DFT results

Calculations on Zn substituting for one Si atom in the top layer of the Ni/Si-terminated NiSi(111) surface (lattice parameters b < a < c) with BEEF-vdW on rescaled rev-vdW-DF2 geometries (remark: the same calculation in rev-vdW-DF2 missed its lab check on pure metals) yield a substitution energy (Zn taken from solid Zn, Si returned to solid Si) of 0.07 eV and a segregation energy (from the like site 4.9 Å deep, negative if this site is favored) of -0.52 eV.
Calculations on Cu in place of one Ir atom 2.3 Å below the Al/Ir-terminated IrAl(110) surface with RPBE on rescaled rev-vdW-DF2 geometries (remark: the same calculation in rev-vdW-DF2 missed its lab check on pure metals) yield a substitution energy (Cu taken from solid Cu, Ir returned to solid Ir) of 1.08 eV and a segregation energy (from the like site 4.4 Å deep, negative if this site is favored) of -0.39 eV.
Calculations on one Ir-for-Si substitution 4.5 Å deep in CoSi₂(111) with Si termination with RPBE on rescaled rev-vdW-DF2 geometries (remark: the same calculation in rev-vdW-DF2 missed its lab check on pure metals; the thin clean slab is slightly more stable with its upper planes slid) yield a substitution energy (Ir taken from solid Ir, Si returned to solid Si) of 0.25 eV and a segregation energy (from the like site 6.1 Å deep, negative if this site is favored) of -0.03 eV.
With r2SCAN+rVV10 on rescaled rev-vdW-DF2 geometries, we obtain for substitutional Zn at a site 1.2 Å below the Cu(110) surface (remark: the same calculation in rev-vdW-DF2 missed its lab check on pure metals) a substitution energy (Zn taken from solid Zn, Cu returned to solid Cu) of -0.34 eV and a segregation energy (from the like site 3.7 Å deep, negative if this site is favored) of -0.10 eV.
With rev-vdW-DF2, we obtain for N in place of one Mo atom 5.0 Å below the Si-terminated tetragonal MoSi2(112) surface (N relaxes off the site) (remark: this method missed its lab check on pure metals) a substitution energy (N taken from gaseous NH3 minus 3/2 H2, Mo returned to solid Mo) of 4.78 eV.
Calculations on the Al₃Ta(110) slab with one In atom substituted at the Ta site 1.3 Å below its Al-terminated surface (In shifts off the site during geometry optimization) with rev-vdW-DF2 (remark: this method missed its lab check on pure metals) yield a substitution energy (In taken from gaseous InH3 minus 3/2 H2, Ta returned to solid Ta) of -0.68 eV and a segregation energy (from the like site 4.0 Å deep, negative if this site is favored) of -1.06 eV.
Calculations on one In-for-Si substitution 5.1 Å deep in PtSi(011) with Si termination (lattice parameters b < a < c) with rev-vdW-DF2 (remark: this method missed its lab check on pure metals) yield a substitution energy (In taken from gaseous InH3 minus 3/2 H2, Si returned to solid Si) of -1.45 eV.
Calculations on O in place of one Ta atom 4.6 Å below the Ta(110) surface (O relaxes off the site) with RPBE on rescaled rev-vdW-DF2 geometries (remark: the same calculation in rev-vdW-DF2 missed its lab check on pure metals) yield a substitution energy (O taken from gaseous H2O minus H2, Ta returned to solid Ta) of 0.92 eV.